Calculated properties

Compound  Symmetry  Case  experiment  Theory  Remark  E$_f$ [eV per atom]
silicon carbide (SiC)  P$\bar{6}$m2  -  SiC (β, F-43m): formation enthalpy -65.27 kJ/mol (298.15 K)  DFT-PBEsol  -  1.0
InAl$_5$P$_2$As$_4$  Pmm2  -  -  SCAN  doubtful: it includes the strain energy of another functional's geometry  -0.6
silver aluminum oxide (AgAlO$_2$)  P3m1  -  -  LAK  doubtful: it includes the strain energy of another functional's geometry  -1.8
HfTaC$_2$  Pm  -  -  SCAN  doubtful: it includes the strain energy of another functional's geometry  -0.9
ordered Sn$_{0.25}$Si$_{0.75}$O$_2$  Fmm2  -  -  DFT-PBE  doubtful: it includes the strain energy of another functional's geometry  -2.2
Ta$_2$Nb$_2$CN$_3$  P3m1  -  -  DFT (LDA)  doubtful: it includes the strain energy of another functional's geometry  -1.3
Pb$_3$HfZr$_2$O$_9$  P4/mmm  -  -  DFT-PBE  -  -2.5
PbCdTe$_2$  R$\bar{3}$m  -  -  DFT (LDA)  -  -0.3
cadmium metastannate (CdSnO$_3$)  Pnma  -  -  DFT-PBE  -  -1.4
La$_2$CdPb  Amm2  -  -  PET-OMat-S (machine-learned potential)  -  -0.5
Pb$_4$Sn$_3$Se$_7$  R$\bar{3}$m  R-3m order with 29% unlike pairs  -  DFT (LDA)  -  -0.5
La$_5$In$_3$  P6$_3$/mcm  -  -  RPBE  doubtful: it includes the strain energy of another functional's geometry  -0.4
W$_2$Mo$_2$S$_3$Se$_5$  Pm  -  -  PBE+D3(BJ)  -  -0.8
Fe$_2$PtNi  Cmmm  -  -  DFT-r2SCAN  doubtful: it includes the strain energy of another functional's geometry  -0.2
TaTi$_2$N$_3$  R32  -  -  DFT-PBEsol  -  -1.5
TiVO$_4$  I$\bar{4}$m2  -  -  DFT (LDA)  doubtful: it includes the strain energy of another functional's geometry  -3.0